Calculated properties

We ran PBEsol on wurtzite GaN with Sr on 12.5% of the cation sites and Hf on 12.5% of the cation sites (stress-free, one quasi-random Ga36Sr6Hf6N48 cell, lowest unconstrained path found for polarization reversal in 48 formula units) (remark: not checked against measurements) and found that its ferroelectric switching barrier is 63.8 meV per formula unit. When a freestanding nanowire (growth direction [100], diameter 0.59 nm) of zirconium disilicide (#63) (6 atoms per unit cell, composition Zr2Si4, T = 300 K, transport along the wire axis) is calculated with RPBE on rescaled r2SCAN geometries (remark: not checked against measurements), the ballistic conductance G_b is 2.95 G₀, the G_ballistic/A is 0.828 ×10¹⁵ S/m², the per-area ballistic conductance ratio (G/A)/(G/A)_bulk is 2.43, the ratio of electrical conductivity to that of the bulk for a common constant relaxation time is 1.59 and the majority-spin fraction of the ballistic conductance is 42 %. When the reaction P(SiH3)3(g) → P(SiH3)2* + SiH3* (dissociative adsorption) at the two atoms of one dimer (bare Ge and bare Ge) on otherwise H-covered Ge(001)-2×1 (2.56 nm² cell) is calculated with transition-state theory on HSE06-D3(BJ)//r2SCAN+rVV10 with a ωB97M-V cluster correction (remark: r2SCAN+rVV10 missed its lab check on barriers), the log10 of the reaction rate per free site in s⁻¹ from the gas at 1 Torr and 500 °C is 4.5, the log k (base 10, s⁻¹) referenced to the adsorbed state, T = 300 °C is 5.8, the log k (base 10, s⁻¹) referenced to the adsorbed state, T = 400 °C is 6.8 and the log k (base 10, s⁻¹) referenced to the adsorbed state, T = 500 °C is 7.6. When Sn on Ga's site next to a vacancy of Ga in zinc-blende GaAs (F-43m) (in its lowest form at each charge) is calculated with DD-r2SCAN, the defect relaxation volume in charge state -1 at E_F = E_VBM is -3.5 Å³, the relaxation volume at charge -1, Fermi level at the bottom of the conduction band is -21.7 Å³, the biaxial strain coefficient of the defect formation energy ((001) plane, tensile positive), lowest value over all orientations, charge state -1, Fermi energy at the valence-band edge is 8 meV/%, the maximum dE_f/dε over defect orientations for biaxial tensile strain in the (001) plane, q = -1, E_F at the VBM is 29 meV/%, the strain derivative of the defect formation energy for uniaxial stress along [110] (tensile strain positive), charge state -1, E_F at the VBM, minimum over defect orientations is -17 meV/% and the upper limit over orientations of the formation energy vs. tensile strain slope, uniaxial stress along [110], charge -1, Fermi energy at the valence band edge is 35 meV/%. We ran HISS on Sn on Si's site near the interface of pseudomorphic Si0.75Ge0.25 on Si(001) (2.0 Å into the Si from interface 1, at a site bonded to 4 Si, Fermi level at the VBM of Si0.75Ge0.25, against grey Sn and Si) (remark: one site in one model; a hybrid's energy for a metal is a doubtful reference; not checked against measurements) and found that its defect formation energy in charge state 0 is 0.54 eV. We ran HSE06 on r2SCAN+rVV10 geometries on polar orthorhombic (Pca21) HfO2 with Sc on 6.25% of the cation sites and compensating vacancies on 1.56% of the O sites ((001) film at -1% biaxial strain, one quasi-random Hf30Sc2O63 cell, lowest unconstrained path found for polarization reversal in 32 formula units) and found that its theoretical E_g (at the transition state) is 5.27 eV. When one impact of a neutral 35 eV Ar atom on Mo(110) surface with θ_O = 0.5 ML in threefold hollow sites and (2×1) order (incident along the normal, on a line that passes 0.97 Å from Mo 0.1 Å below the top and 1.70 Å from Mo at the top, slab at 0 K, depths below the host's highest atom, negative above it) is calculated with r2SCAN molecular dynamics (remark: one trajectory, not a mean), the slab kinetic energy at 29.4 fs is 8.68 eV, the slab kinetic energy at 41.7 fs is 18.31 eV, the slab kinetic energy at 53.3 fs is 14.89 eV, the slab kinetic energy at 64.6 fs is 11.60 eV, the slab kinetic energy at 85.3 fs is 10.98 eV and the slab kinetic energy at 95.6 fs is 8.61 eV. We ran HISS on a regular O atom (as a self-trapping site) near the interface of SiO2 on the polar faces of 4H-SiC (model 3) (1.0 Å into the amorphous SiO2 from interface 1, the Si face, (0001), of 4H-SiC against SiO2, at a site bonded to 2 Si, Fermi level at the VBM of 4H-SiC) (remark: one site in one model; not checked against measurements) and found that its ΔE_f for charge 0 relative to the neutral site as built is 0.00 eV. When an oxygen-site vacancy in ceria (cerium dioxide) (#225) (spin magnetic moments of 1 and 2 μB in charge states +1 and 0, respectively) is calculated with r2SCAN (remark: a real capture probably passes through an excited state; such barriers missed their lab check, and real ones can be far lower), the ΔE_b for electron capture, q = +1 (classical, from potential energy curves along the configuration coordinate) is 0.04 eV and the ΔE_b for e⁻ capture (Marcus), initial charge state +1 is 0.04 eV. When arsenic at a substitutional site next to the chlorine interstitial in silicon (spin magnetic moments of 0 and 1 μB in charge states +2 and +1, respectively) is calculated with HSE06 (remark: one charge is never the lowest (negative U); the pair isn't bound at some charges; such energies were too low in their lab check), the classical (Franck-Condon) emission energy for radiative electron capture at charge +2 is 0.37 eV, the vertical optical transition energy for electron ionization at q = +1 is 0.81 eV, the vertical PL energy, valence band hole captured by the defect at q = +1 is 0.33 eV and the vertical optical ionization energy, hole to the valence band, initial charge state +2 is 0.77 eV. When free-standing TiO2 in the rutile structure (P42/mnm, (110) slab, thickness = 6 cation layers) (2×1 surface cell, unpassivated surfaces, 2 Ga_Ti and 1 V_O per 38 Å² supercell, dopants in the central layers of the slab) is calculated with PBEsol on r2SCAN+rVV10 geometries (remark: not checked against measurements), the solution energy (taking up β-Ga2O3 and giving off rutile TiO2) is 0.843 eV per Ga and the absolute change on doping in the vacuum-level difference between the two faces is 0.36 eV. When the etch step (*Ge)(*Si)(*SiH)Ge(OH) + H2O(g) → (*Si)(*SiH)Ge(OH)2 + *GeH (H2O breaking the Ge-Ge back bond) on H-terminated Si0.5Ge0.5(100)-(2×1) with one H per dimer atom (reacting Ge (pre-reaction bonds Ge–O 1.81, Ge–Si 2.40/2.47, Ge–Ge 2.45 Å), 2.45 Å bond broken, 1.22 nm² slab cell) is calculated with r2SCAN+rVV10 (remark: one random arrangement of the alloy), the d(Ge–O) of the new bond in the product is 1.80 Å and the d(Ge–H) of the new bond in the product is 1.53 Å.